Calculated properties

1. 4H-SiC (space group P63mc), Si on C's site next to interstitial O, 4H polytype, charge +1, spin 1/2, on the quasi-cubic site of C, about C1 symmetry, nucleus: Si with 4 C at 1.87 to 1.89 Å, 4.63 Å from the atom with the most spin: DD-PBE0 on HSE06 geometries (remark: this charge is never the stable one; the isotropic part lacks core polarization) isotropic ²⁹Si hyperfine coupling a -51.2 MHz, axial ²⁹Si hyperfine coupling b (A∥ = a + 2b) -7.05 MHz